* fluorinated beta-Ga2O3(010), 11.6 F/nm², ligand transfer F* + TiCl4 → Cl* + TiFCl3, which hands Cl to a top Ga atom (originally bonded to 3 F and 2 O; already with 1 Cl in place of as many F), 1.37 nm^2 surface supercell: HSE06-D3(BJ)//r²SCAN+rVV10 (remark: not checked against measurements; the surface is metastable, as it has a lower form) energy of the most strongly bound state found (relative to the separated reactants) -1.96 eV
* InF3(01-12), ligand transfer F* + SiBr4 → Br* + SiFBr3, which hands Br to a top In atom (originally bonded to 6 F), 1.17 nm² cell: RPBE//r²SCAN+rVV10 (remark: not checked against measurements) energy of the most strongly bound state found (relative to the separated reactants) -0.42 eV, reaction energy (from the most strongly bound state found to the separated products) -0.41 eV